First-principles data

With anisotropic Eliashberg theory in r²SCAN, we obtain for Hf4ZrN5 [No. 87] a superconducting transition temperature from anisotropic Eliashberg theory with the r2SCAN functional of 11.8 K.

Calculations on Ag2BeSiSe4 [I-4] with r2SCAN yield a modulus of elasticity in shear of 19 GPa and an E of 52 GPa.

With the Boltzmann equation for a metal (r²SCAN, scaled by Ziman's formula, with PBEsol's spin-orbit correction), we obtain for Nb4SnC2 [No. 63] a phonon contribution to the resistivity at 77 K from Ziman's formula with the r2SCAN functional and any spin-orbit coupling (SOC) correction of 12.89 μΩ cm.

Calculations on AlTaO4 [C2/m] with strained cells' levels (r²SCAN, without spin-orbit coupling) yield a hole deformation potential Ξ_h of 1.7 eV.

With r2SCAN, we obtain for NaSn2As2 [No. 166] a transport spin polarization (negative if minority spins dominate) of 0.00 %, a lowest Drude plasma frequency in any crystal direction of 1.93 eV, a max. eigenvalue of the ω_p tensor of 2.99 eV, a ρλ figure of merit of 34.7 10⁻¹⁶ Ω m², a ρλ along the best axis of 29.1 10⁻¹⁶ Ω m² and a product of bulk resistivity and mean free path along the least favourable axis of 56.0 10⁻¹⁶ Ω m².

Calculations on the Ga4SnSb2Se(121) surface [No. 82] with r²SCAN+rVV10 yield a surface energy γ of 0.68 J/m^2.

Calculations on monoclinic Y4Al2O9 with r2SCAN yield a r2SCAN-calculated ε_inf of 3.43.

Calculations on YMg4Pd [No. 63] with r2SCAN yield a modulus of elasticity in shear of 22 GPa and an E of 57 GPa.

With DD-RSH-CAM with spin-orbit coupling, we obtain for PtSi3P2 [No. 1] a calculated energy gap of 0.78 eV.

With r²SCAN+U, we obtain for Li4Mn2Ti3V3O16 [No. 1] a formation energy of -2.66 eV atom⁻¹.

With r2SCAN, we obtain for Tl6IO12 [No. 148] a phonon-limited resistivity at 300 K along the most conductive direction (r2SCAN) of 20.77 μΩ cm, a r2SCAN electrical resistivity anisotropy ratio (max/min) of 1.06, an electrical resistivity due to phonon scattering at 77 K, calculated with Ziman's formula and the r2SCAN functional of 1.68 μΩ cm, a temperature coefficient of the phonon-limited resistivity at 300 K in r2SCAN of 0.470 % per K, an electron transport lifetime τ_tr at 300 K (Drude model, r2SCAN) of 33.1 fs and an intraband plasma energy at the r2SCAN level of 2.64 eV.

With r2SCAN, we obtain for Co2In3 [No. 12] a transport spin polarization (negative if minority spins dominate) of 0.00 %, a lowest Drude plasma frequency in any crystal direction of 1.27 eV, a max. eigenvalue of the ω_p tensor of 3.43 eV, a ρλ figure of merit of 27.7 10⁻¹⁶ Ω m², a ρλ along the best axis of 17.3 10⁻¹⁶ Ω m² and a product of bulk resistivity and mean free path along the least favourable axis of 106.2 10⁻¹⁶ Ω m².

With r2SCAN, we obtain for Y4CoGe8 [No. 8] a formation energy of -0.69 eV atom⁻¹.

Calculations on TiNb3C4 [R-3m] (spin-orbit: if heavy) with r2SCAN yield a r2SCAN resistivity of a square wire of width 8 nm at 300 K, including any spin-orbit correction of 37.6 μΩ cm.

With PBEsol, we obtain for SrAg4Cd [No. 187] a formation energy of -0.20 eV atom⁻¹.

Calculations on Pd4AuB [No. 15] with r2SCAN yield an atomic volume of 14.3 Å3/atom.

With phonons alone in r²SCAN, at 300 K, we obtain for LaPd4In2 [No. 139] a conduction-electron mean free path at 300 K calculated with r2SCAN plus any correction for spin-orbit interaction of 9.1 nm and a phonon-limited electrical resistivity at 300 K (r2SCAN, including any spin-orbit correction) of 15.66 μΩ cm.

With HSE06, we obtain for Cu2MoO5 [No. 12] (temperature: 300) a 4ph share of the total scattering rate of heat-carrying phonons at 300 K (HSE06 phonon BTE) of 35.2 % and a phonon mean free path at 50% cumulative lattice thermal conductivity at 300 K (BTE, HSE06) of 6.1 nm.

With a thermal average over PBEsol's bands (fitted to HSE06's, with spin-orbit coupling), we obtain for Ba3Ag2S4 [C2/m] a valence-band conductivity effective mass based on HSE06 bands of 1.215 m_e.

With r2SCAN, we obtain for ZrGeSb [No. 129] a root-mean-square Fermi speed ⟨v_F²⟩^(1/2) of 7.09 10⁵ m/s, an ω_p (E ∥ a) of 5.17 eV, an ω_p,b of 5.17 eV and a plasma frequency ω_p along c of 2.34 eV.

With r2SCAN, we obtain for the Ta6O(001) surface [No. 12] a surface energy γ of 2.40 J/m^2.

With r²SCAN+rVV10, we obtain for Mn3Pd7 [No. 12] an atomic volume of 14.7 Å3/atom.

With r2SCAN, we obtain for Sc2BeSi3 [Fmmm] a λ_ep⟨(ħω)²⟩ of 209 meV² and an ω_log (r2SCAN, with any SOC correction) of 30.0 meV.

With r2SCAN, we obtain for the Zr4N5(201) surface [No. 12] a surface energy γ of 1.29 J/m^2.